Simulation summary

PdRh4 in Immm / r2SCAN meta-GGA / 4d orbital population per Rh atom (occupied states) 8.1 / centre of gravity of the occupied Rh 4d states with respect to the Fermi energy -2.99 eV / 4d orbital population per Pd atom (occupied states) 9.2 / centre of gravity of the occupied Pd 4d states with respect to the Fermi energy -3.40 eV
RbKFeCl4 in P21 / r2SCAN+U+rVV10 / 3p orbital population per Cl atom (occupied states) 5.7 / DOS-weighted average of E − E_VBM over occupied Cl 3p states -2.54 eV
Ce2Te4O11Cl2 in P-1 / r2SCAN meta-GGA / 5p orbital population per Te atom (occupied states) 1.9 / DOS-weighted average of E − E_VBM over occupied Te 5p states -4.06 eV / 3p orbital population per Cl atom (occupied states) 5.6 / DOS-weighted average of E − E_VBM over occupied Cl 3p states -1.02 eV / 2p orbital population per O atom (occupied states) 4.8 / DOS-weighted average of E − E_VBM over occupied O 2p states -2.43 eV
BiSrBa in P4/nmm / r2SCAN+rVV10 / 5p orbital population per Ba atom (occupied states) 6.0 / centre of gravity of the occupied Ba 5p states with respect to the Fermi energy -14.54 eV / 6s orbital population per Bi atom (occupied states) 1.9 / centre of gravity of the occupied Bi 6s states with respect to the Fermi energy -10.56 eV / 6p orbital population per Bi atom (occupied states) 4.9 / centre of gravity of the occupied Bi 6p states with respect to the Fermi energy -2.09 eV
VSn2BaF8 in P-1 / r2SCAN+U / 3d orbital population per V atom (occupied states) 3.4 / DOS-weighted average of E − E_VBM over occupied V 3d states -0.65 eV / 2p orbital population per F atom (occupied states) 5.6 / DOS-weighted average of E − E_VBM over occupied F 2p states -5.99 eV
Co3ErB2 in P6/mmm / r2SCAN meta-GGA / 5d orbital population per Er atom (occupied states) 2.3 / centre of gravity of the occupied Er 5d states with respect to the Fermi energy -2.90 eV / 3d orbital population per Co atom (occupied states) 7.8 / centre of gravity of the occupied Co 3d states with respect to the Fermi energy -2.12 eV / 2p orbital population per B atom (occupied states) 2.6 / centre of gravity of the occupied B 2p states with respect to the Fermi energy -3.96 eV
CsCo(SeO4)2 in P-1 / r2SCAN+U / 2p orbital population per O atom (occupied states) 4.9 / DOS-weighted average of E − E_VBM over occupied O 2p states -2.19 eV
C21H30AgF6Sb in R3 / r2SCAN+rVV10 / 4d orbital population per Ag atom (occupied states) 9.7 / DOS-weighted average of E − E_VBM over occupied Ag 4d states -2.55 eV / 2p orbital population per C atom (occupied states) 2.9 / DOS-weighted average of E − E_VBM over occupied C 2p states -3.77 eV / 5s orbital population per Sb atom (occupied states) 0.6 / DOS-weighted average of E − E_VBM over occupied Sb 5s states -9.43 eV
Mg30CuBiO32 in P4/mmm / r2SCAN meta-GGA / 6s orbital population per Bi atom (occupied states) 1.7 / DOS-weighted average of E − E_VBM over occupied Bi 6s states -9.92 eV / 6p orbital population per Bi atom (occupied states) 1.4 / DOS-weighted average of E − E_VBM over occupied Bi 6p states -7.67 eV / 3d orbital population per Cu atom (occupied states) 9.9 / DOS-weighted average of E − E_VBM over occupied Cu 3d states -0.64 eV
CrNb3S6 in P6322 / r2SCAN meta-GGA / 3d orbital population per Cr atom (occupied states) 4.8 / centre of gravity of the occupied Cr 3d states with respect to the Fermi energy -3.18 eV / 4d orbital population per Nb atom (occupied states) 4.2 / 3p orbital population per S atom (occupied states) 4.5 / centre of gravity of the occupied S 3p states with respect to the Fermi energy -4.40 eV
Au2Ca5Sb5 in C2/m / r2SCAN+rVV10 / 5d orbital population per Au atom (occupied states) 9.8 / centre of gravity of the occupied Au 5d states with respect to the Fermi energy -5.18 eV / 5s orbital population per Sb atom (occupied states) 1.8 / centre of gravity of the occupied Sb 5s states with respect to the Fermi energy -9.47 eV / 5p orbital population per Sb atom (occupied states) 4.4 / centre of gravity of the occupied Sb 5p states with respect to the Fermi energy -2.62 eV
CsAuBr4 in P21/c / r2SCAN+rVV10 / 5p orbital population per Cs atom (occupied states) 6.0 / DOS-weighted average of E − E_VBM over occupied Cs 5p states -6.31 eV / 5d orbital population per Au atom (occupied states) 9.2 / DOS-weighted average of E − E_VBM over occupied Au 5d states -3.66 eV / 4p orbital population per Br atom (occupied states) 5.4 / DOS-weighted average of E − E_VBM over occupied Br 4p states -1.31 eV